At the r²SCAN+rVV10 level, the etch step (*N)(*O)2Si(NH2) + H2O(g) → (*O)2Si(NH2)(OH) + *NH (H2O breaking the Si-N back bond) on amorphous Si2N2O with 1.7 NH2, 3.4 OH and 3.4 NH per nm² (at the Si that starts bonded to O at 1.63, O at 1.64, N at 1.71 and N at 1.72 Å, whose 1.72 Å bond breaks, 1.18 nm² cell) (remark: one patch of a glass that a learned potential made; one site of one small amorphous model; the surface is metastable, as it has a lower form) shows a zero-point correction to the activation barrier (from the adsorbed state) of -0.10 eV, a zero-point correction to the transition-state energy (relative to the separated reactants) of 0.02 eV and a zero-point correction to the adsorption energy before reaction of 0.12 eV.
According to HSE06 + transition-state theory with r²SCAN prefactors, interstitial hydrogen in amorphous indium tin zinc oxide (In:Sn:Zn = 3:1:2) (145-atom model no. 3) (remark: a learned potential made the glass; the activation energy is too high, to judge by measurements on In-Ga-Zn oxides) has a log10 of the defect's diffusivity in cm²/s (charge +1, at 100 °C) of -16.4, a log10 of the defect's diffusivity in cm²/s (charge +1, at 200 °C) of -13.2, a log10 of the defect's diffusivity in cm²/s (charge +1, at 300 °C) of -11.1 and a log10 of the defect's diffusivity in cm²/s (charge +1, at 400 °C) of -9.7.
At the ωB97M-V/SMD//B3LYP-D4 level, the aqueous cleavage of the Sn-O bond of Sn(OH)3-OIn(OH)2(H2O) (a cluster model of an oxide of In, Ga, Zn or Sn, such as IGZO or ITO) by H2O2 (keeping its O-O bond) (3 further explicit waters, etchant at 1 mol/L, a path on which the metal first binds the new group) (remark: this method missed its lab check; the metal has fewer neighbors than in many solids, so may react far more easily than its film; the metal may hold too few waters; ωB97M-V's barriers on metals are below measured ones; forms with a further bridge, which can be much lower, were left out) shows a Gibbs energy barrier at 25 °C (largest rise from the reactants or any minimum reached first) of 53.8 kJ/mol and a log10 of the Eyring rate per bond in s⁻¹ (25 °C, 1 mol/L of etchant) of 3.4.
At the transition-state theory on PBEsol with r²SCAN+rVV10's prefactor level, a single Ni adatom at an A step (with a square microfacet) of Au(111) (remark: the same calculation in r2SCAN+rVV10 missed its lab check on barriers) shows a rate per path of hopping on the terrace (25 °C) of 3.1e+09 s⁻¹, a rate per path of hopping on the terrace (100 °C) of 1.1e+10 s⁻¹ and a rate per path of hopping on the terrace (250 °C) of 4.7e+10 s⁻¹.
According to harmonic transition-state theory on optB88-vdW//rev-vdW-DF2, *(CH3)2NNH2 → *CH3N(CH2)NH2 + *H on Mo(110) predosed with bromine to 5.3 atoms nm⁻² (A = 1.12 nm²) (remark: the same calculation in rev-vdW-DF2 missed its lab check on clean surfaces' barriers; may be too fast, as any rise to the separated fragments isn't counted) has a log10 of the forward rate constant in s⁻¹ (200 °C) of 7.6, a log10 of the forward rate constant in s⁻¹ (300 °C) of 8.5 and a log10 of the forward rate constant in s⁻¹ (400 °C) of 9.1.
According to LAK on r²SCAN geometries, a Ga atom (bonded to 5 O at 1.84 to 2.07 Å) in amorphous Ga-Zn oxide (Ga:Zn = 1:1) (defect-free, quenched sample 3) (remark: such values missed their lab check; a learned potential made the glass) has a quadrupole coupling C_Q of ⁷¹Ga of 16.8 MHz.
At the HSE06 on r²SCAN geometries level, a Ga atom (bonded to 4 O; 3.54 Å from the defect) at an O vacancy holding one H (charge +1; as H on metal; the missing O was bonded to 1 Ga and 3 Zn; nearest metals Zn at 1.8 Å, Zn at 1.9 Å, Zn at 2.8 Å, Ga at 3.0 Å and Zn at 3.2 Å) in amorphous Ga-Zn mixed oxide with a molar Ga-to-Zn ratio of 1:2 (remark: such values missed their lab check; a learned potential made the glass; includes a lasting rearrangement of the glass) shows a quadrupole coupling C_Q of ⁷¹Ga of 9.5 MHz.
According to HSE06 on r²SCAN geometries, an H atom (neighbours Ga at 1.82 Å (which has 4 O), Ga at 1.84 Å (2 O); nearest O at 2.50 and 2.68 Å) at an O vacancy holding one H (charge -1; as H on metal; the missing O was bonded to 3 Ga; nearest metals Ga at 1.9 Å, Ga at 2.1 Å, Ga at 2.2 Å, Ga at 3.2 Å and Ga at 3.3 Å) in amorphous In-Ga mixed oxide with a molar In-to-Ga ratio of 1:5 (remark: such values missed their lab check, which had only other elements; a learned potential made the glass; metals trap two of the electrons, and in HSE06 such forms are almost never as stable as charge +1) has a quadrupole coupling C_Q of ²H of 0.045 MHz and a field-gradient asymmetry η of 0.44.
According to G0W0@ωB97X-D3(BJ)//ωB97X-D3(BJ), gaseous Mo(C2H4)(CO) (name: carbonyl(ethylene)molybdenum) (remark: not checked against measurements; a ground state's spin is unsure) has a binding energy of occupied level 13 (counted from the highest, with levels of like energy grouped) of 19.0 eV, a binding energy of occupied level 14 (counted from the highest, with levels of like energy grouped) of 19.0 eV, a binding energy of occupied level 15 (counted from the highest, with levels of like energy grouped) of 19.1 eV, a binding energy of occupied level 16 (counted from the highest, with levels of like energy grouped) of 23.5 eV and a binding energy of occupied level 17 (counted from the highest, with levels of like energy grouped) of 35.1 eV.
At the RPBE on rescaled rev-vdW-DF2 geometries level, B diffusion in Ru toward the stepped (10-15) surface (B coverage 1.0 nm⁻², lowest-energy subsurface site (depth ≤ 2.15 Å) → lowest-energy adsorption site) (remark: not checked against measurements; the highest saddle may be that of a move along the surface; the saddle leads to a state with a displaced host atom) shows an overall barrier (without zero-point energy) of 0.74 eV.
At the LAK with a full core hole on r²SCAN geometries level, an O atom (neighbours Ga at 1.84 Å (which has 5 O), Ga at 1.93 Å (5 O), Ga at 2.07 Å (5 O)) in amorphous In-Ga mixed oxide with a molar In-to-Ga ratio of 1:2 (quenched sample no. 1, free of defects, convolved with a 1 eV broadening function, energies calibrated on the observed peak of ZnO) (remark: such values missed their lab check; a learned potential made the glass) shows an onset of the O K-edge absorption (where the cross-section reaches 0.25 Mb) of 532.44 eV, a centroid of the O K-edge absorption (over 528 to 548 eV) of 538.73 eV, a peak energy of the O K-edge absorption (1st of 2 peaks) of 534.3 eV and a peak energy of the O K-edge absorption (2nd of 2 peaks) of 537.0 eV.
According to r²SCAN+rVV10, the etch step (*Ge)3GeBr + HF(g) → (*Ge)2GeBrF + *GeH (HF breaking the Ge-Ge back bond) on Ge(111), with one Br on each top Ge atom (1.25 nm² cell) (remark: other bonds change too; the product probably lies well above its usual form) has a length of the new Ge-F bond in the product of 1.77 Å and a length of the new Ge-H bond in the product of 1.58 Å.